First-principles data

Task: estimate the r2SCAN+rVV10 result for an N atom (in C4H13HfN2O; bonded to 2 C and Hf; accepting an H bond from O; one of 2 alike) of the adsorbed product of the step O-Hf(NMe2)3* + H2O → O-Hf(NMe2)2(OH)* + HNMe2 (earlier: Hf(NMe2)4 binds at O-H and loses NMe2 as HNMe2) on hydroxylated hexagonal La2O3(0001), with 10.0 OH per nm² (coverage 0.83 per nm²) (remark: one of several forms of this termination; the surface is metastable, as it has a lower form; the product may have lower forms).
Answer: bond length N-C 1.45 Å, bond length N-Hf 2.17 Å, hydrogen-bond length from H to its acceptor (accepted from O) 2.02 Å and height above the adsorbate-free surface's top heavy atom 1.7 Å

Q: What does r2SCAN+rVV10 give for an N atom (in C8H21N3Ta; bonded to C and Ta) of the adsorbed product of the step N-Ta(NtBu)(NEt2)2* + NH3 → N-Ta(NtBu)(NH2)(NEt2)* + HNEt2 (earlier: Ta(NtBu)(NEt2)3 binds at N-H and loses NEt2 as HNEt2) on β-Si3N4(0001) with 6.0 NH2 and 6.0 NH per nm² (coverage 0.67 per nm²) (remark: the product may have lower forms)?
A: The bond length N-C is 1.44 Å, the bond length N-Ta is 1.79 Å and the height above the adsorbate-free surface's top heavy atom is 2.6 Å.

Q: What does r2SCAN+rVV10 give for an N atom (in C5H15N2Sn; bonded to 2 C and Sn) of the adsorbed product of the step O-H* + SnMe(NMe2)3 → O-SnMe(NMe2)2* + HNMe2 on hydroxylated (0001) surface of wurtzite ZnO with 5.6 bridging OH groups per nm² (coverage 0.92 per nm²) (remark: the slab has an unscreened polarization field; the product may have lower forms)?
A: The bond length N-C is 1.45 Å, the bond length N-Sn is 2.10 Å and the height above the adsorbate-free surface's top heavy atom is 3.4 Å.

Q: What does RPBE at r2SCAN's lattice give for interstitial N (N(i)) in cubic diamond (C) (charge -1, C2v symmetry)?
A: The bond length N-C (the shortest at the defect) is 1.280 Å.

Q: What does r2SCAN+rVV10 give for an N atom (bonded to 2 C and W, and to Ir of the surface; one of 2 alike) of intact adsorbed W(NtBu)2(NMe2)2 on clean Ir(111) (coverage 0.63 per nm²)?
A: The bond length N-C is 1.47 Å, the bond length N-W is 2.22 Å, the bond length N-Ir (to the surface) is 2.13 Å and the height above the adsorbate-free surface's top heavy atom is 2.2 Å.